rVV10 gives orthorhombic MoSe3 (molybdenum triselenide) (space group Cmcm) a bulk elastic modulus of 35 GPa.
SevenNet-l3i5 (machine-learned potential) predicts that tetragonal FeCo2Pt5Ni2 intermetallic (space group P4/mmm) has a VRH shear modulus G of 101.1 GPa, a Hill Young's modulus EH of 267.8 GPa, a single-crystal elastic constant C11 of 479.8 GPa, a single-crystal elastic constant C12 of 142.8 GPa, a single-crystal elastic constant C13 of 200.2 GPa and a single-crystal elastic constant C33 of 288.3 GPa.
r²SCAN+rVV10 predicts that an I dopant on a Te site (ITe) in trigonal nickel silver telluride (Ni2AgTe3) (space group P-3m1) (1 out of 18) has a density of states within about 0.4 eV of the Fermi energy of 0.260 states/eV per atom.
HISS predicts that NaTbS2 (space group R-3m) has a maximum local spin moment of 5.984 μB.
PBEsol gives a (100) film of SrTeO4 (about 8 Å thick, with Se for the outermost O) an avg. NN distance rNN of 2.084 Å, a vertical height h between the lowest and highest atoms of 9.322 Å and a substituent–host nearest-neighbor distance in the film of 2.735 Å.
MACE-MPA-0 (machine-learned potential) gives monoclinic In3AlN2P2 (space group Cm) an average volume per atom of 18.7 A^3/atom.
PBEsol predicts that rhombohedral rubidium europium sulfide (RbEuS2) (space group R-3m) has an a-axis lattice constant of 4.129 Å, a c-axis lattice parameter of 22.55 Å, a density of 4.512 g/cm3, an avg. NN distance rNN of 2.925 Å and a shortest interatomic distance of 2.797 Å. Measurements on it find a = 4.119, c = 22.84 Å (α-NaFeO2 type, X-ray diffraction).
TASK gives a neutral vacancy on the In sublattice (VIn) (site 2 of 4) in triclinic In4AlP2As3 (space group P1) (simulation box of 30 atoms) (remark: doubtful: the moment doesn't fit the electron count, so bands are partly filled on this k-mesh) a total magnetization of the cell of 1.226 μB and a maximum local spin moment of 0.291 μB.